Computed values

Q: What does rev-vdW-DF2 give for Ru(CO)5 adsorbed on Al/Ru-terminated RuAl(110) (remark: a pose with a barely broken bond is lower; some starts fell apart, so it may be short-lived)?
A: The shortest Ru–Al bond length between adsorbate and surface is 2.65 Å, the nearest-neighbor distance from adsorbate Ru to surface Ru is 2.82 Å, the shortest C–Ru bond length between adsorbate and surface is 2.00 Å, the shortest C–Al bond length between adsorbate and surface is 2.24 Å, the shortest O–Ru bond length between adsorbate and surface is 2.24 Å and the max. Ru-C bond length (adsorbate) is 2.19 Å.